First-principles data

Fe3SnC in Pm-3m by HSE => density of electronic states g(E) within roughly 0.4 eV on either side of the Fermi level 0.147 states/eV per atom
Nb4W5Mo in P4/mmm, Ta substituting for Nb (site 1 of 2), 12.5% Ta by r²SCAN => density of electronic states g(E) within roughly 0.4 eV on either side of the Fermi level 0.563 states/eV per atom
tetragonal AlNi4Si3Y2 in P-4m2 by HSE => density of electronic states g(E) within roughly 0.4 eV on either side of the Fermi level 0.438 states/eV per atom
Ti2CrZn in P4/mmm by OFR2 => density of electronic states g(E) within roughly 0.4 eV on either side of the Fermi level 1.031 states/eV per atom
tetragonal MoSi2W in P4mm, Ta on the Mo site (TaMo), 1 in every 8 substituted by HSE12s => density of electronic states g(E) within roughly 0.4 eV on either side of the Fermi level 0.255 states/eV per atom
cubic CaNi3O4 in Pm-3n by optB88-vdW => density of electronic states g(E) within roughly 0.4 eV on either side of the Fermi level 0.359 states/eV per atom
hexagonal Al3Pd2U in P6/mmm, neutral Al vacancy (VAl), calculated in a cell of 36 atoms by GGA-PBEsol (remark: not the ground state) => density of electronic states g(E) within roughly 0.4 eV on either side of the Fermi level 1.365 states/eV per atom, spin polarization P close to the Fermi level 61.11 %, total magnetic moment per cell 12.51 μ_B, largest atomic spin magnetic moment 1.918 μ_B
AgMo6Se8 Chevrel phase, neutral Ag on the Se site (AgSe) (next to 1 Ag and 3 Mo), calculated in a cell of 30 atoms by GGA-PBEsol => density of electronic states g(E) within roughly 0.4 eV on either side of the Fermi level 0.552 states/eV per atom
C3GeTi4 MAX phase by GGA-PBEsol => density of electronic states g(E) within roughly 0.4 eV on either side of the Fermi level 0.275 states/eV per atom, G_VRH 153.4 GPa, Young's modulus (Voigt–Reuss–Hill average) 367.8 GPa, elastic constant C11 413.0 GPa, elastic constant C12 101.6 GPa, elastic constant C13 107.7 GPa
tetragonal Cr2LaP2 in I4/mmm, Co on the Cr site (CoCr), 1 in every 10 substituted by mTASK (remark: doubtful) => density of electronic states g(E) within roughly 0.4 eV on either side of the Fermi level 0.480 states/eV per atom, spin polarization P close to the Fermi level -21.10 %, total magnetic moment per cell 23.59 μ_B, largest atomic spin magnetic moment 2.911 μ_B
tetragonal Pd9VZn2 in P4/mmm by r2SCAN+SOC => density of electronic states g(E) within roughly 0.4 eV on either side of the Fermi level 0.836 states/eV per atom
triclinic Ag2Ga2SSe3 in P1 by GGA-PBEsol => density of electronic states g(E) within roughly 0.4 eV on either side of the Fermi level 0.161 states/eV per atom
trigonal C2CrMo2Nb in P3m1, Ti on the Nb site (TiNb), 1 in every 4 substituted by GGA-PBEsol (remark: doubtful: the average over energy may be far from the value at the Fermi level itself, and can even change the other way) => density of electronic states g(E) within roughly 0.4 eV on either side of the Fermi level 0.571 states/eV per atom
rhombohedral MgNZr2 in R3m, neutral N vacancy (VN), calculated in a cell of 28 atoms by GGA-PBEsol => density of electronic states g(E) within roughly 0.4 eV on either side of the Fermi level 0.714 states/eV per atom
tetragonal CoIrLaSi2 in I-4m2 by LDA => density of electronic states g(E) within roughly 0.4 eV on either side of the Fermi level 0.614 states/eV per atom
trigonal Hf4N6TiZr in P3, neutral Ti on the Hf site (TiHf) (site 1 of 2), calculated in a cell of 36 atoms by GGA-PBEsol => density of electronic states g(E) within roughly 0.4 eV on either side of the Fermi level 0.291 states/eV per atom
rhombohedral Hf4N3 in R3m by rev-vdW-DF2 (remark: doubtful: the average over energy may be far from the value at the Fermi level itself, and can even change the other way) => density of electronic states g(E) within roughly 0.4 eV on either side of the Fermi level 0.416 states/eV per atom
tetragonal CoRhTi4 in P4/mmm, neutral Co on the Ti site (CoTi) (next to 4 Co, 1 Rh and 9 Ti), calculated in a cell of 24 atoms by optPBE-vdW => density of electronic states g(E) within roughly 0.4 eV on either side of the Fermi level 0.995 states/eV per atom, spin polarization P close to the Fermi level 2.13 %, largest atomic spin magnetic moment 0.657 μ_B
ScZr2ZnN in P4/mmm, neutral O interstitial, 30-atom cell by HSE => density of electronic states g(E) within roughly 0.4 eV on either side of the Fermi level 0.406 states/eV per atom
cubic CoPdV6 in Pm-3 by LDA => density of electronic states g(E) within roughly 0.4 eV on either side of the Fermi level 1.272 states/eV per atom
LaRu in P63/mmc, neutral C interstitial, 32-atom cell by GGA-PBEsol (remark: doubtful) => density of electronic states g(E) within roughly 0.4 eV on either side of the Fermi level 0.661 states/eV per atom
trigonal C2NbTaTi2 in P3m1, neutral C vacancy (VC) (next to 3 Nb and 3 Ta), calculated in a cell of 48 atoms by HSE => density of electronic states g(E) within roughly 0.4 eV on either side of the Fermi level 0.514 states/eV per atom
tetragonal AsTi3 in I-4 by GGA-PBEsol => density of electronic states g(E) within roughly 0.4 eV on either side of the Fermi level 0.904 states/eV per atom
CaLaCo4 in F-43m, neutral Ca vacancy, 24-atom cell by r2SCAN+rVV10 => density of electronic states g(E) within roughly 0.4 eV on either side of the Fermi level 0.811 states/eV per atom, spin polarization P close to the Fermi level -65.68 %, total magnetic moment per cell 20.49 μ_B, largest atomic spin magnetic moment 1.889 μ_B